Q: What does r²SCAN+D3(BJ) give for GaIn₂AlSe₂S₂ (Cm, #8) (remark: doubtful: the cell and its end members may not have kept one structure)?
A: The energy of mixing from In3GaSe2S2 and Al3GaSe2S2 in the Cm structure is -11.18 meV/atom.

Q: What does r²SCAN give for a (101) thin film of Pd₄Si (~9 Å thick, outermost Pd replaced by Pt)?
A: The density of states within about 0.2 eV of the Fermi level is 0.423 states/eV per atom.

Q: What does r²SCAN give for the (100) surface of Sc4GeS3 (I4/mmm) (7.8 Å film)?
A: The work function is 3.20 eV.

Task: estimate the r²SCAN+rVV10 result for a RhFe₅(100) slab (C2/m, #12) (slab thickness = 4.3 Å) (remark: doubtful: it includes the strain energy of another functional's geometry).
Answer: surface energy 2.88 J/m2

Q: What does DFT-LDA give for a Co₄Ir₃(112̄0) slab (R3̄m, #166) (slab thickness = 6.6 Å) (remark: doubtful)?
A: The density of states within about 0.2 eV of the Fermi level is 1.518 states/eV per atom and the spin polarisation near the Fermi level is -17.90 %.

Q: What does GGA-PBEsol give for Tl2HSBr (P21/m) (remark: without LO-TO splitting)?
A: The highest zone-center phonon frequency is 2481 cm-1.

Q: What does HSE give for an Al₃PdSr(100) slab (I4mm, #107) (slab thickness = 8.7 Å) (remark: doubtful)?
A: The density of states within about 0.2 eV of the Fermi level is 0.399 states/eV per atom.

Q: What does HSE give for a neutral Ca interstitial in Na3Ca2BiO6 (Fddd) (24-atom cell)?
A: The calculated widest gap near the Fermi level is 2.529 eV and the calculated gap between filled and empty levels is 1.504 eV.

Q: What does BLYP give for a Pt₃Fe₂(010) slab (Fdd2, #43) (slab thickness = 6.5 Å)?
A: The net magnetic moment is 1.45 μB/atom.

Q: What does MS0 give for Si substituting for P in In5P2As3 (C2) (1 in 6) (remark: doubtful: it includes the strain energy of another functional's geometry)?
A: The substitution energy is 1.90 eV.

Q: What does OFR2 give for CuScY (I4mm, #107)?
A: The density of states within about 0.2 eV of the Fermi level is 1.218 states/eV per atom and the mean Fermi velocity is 1.974 10⁵ m/s.

Task: estimate the r²SCAN+rVV10 result for copper-site nickel (Ni_Cu) in CuSr₂ (I4/mcm, #140) (1 out of 8).
Answer: density of states within about 0.4 eV of the Fermi level 0.752 states/eV per atom